{"formula": "gaseous Pt(MeCp)Me2(NH2)⁺", "case": "doublet, cation of: amidodimethyl(methylcyclopentadienyl)platinum", "xc": "ωB97X-D3(BJ)", "C-Pt-N angle [degrees]": 89, "MeCp-Pt-N angle [degrees]": 134}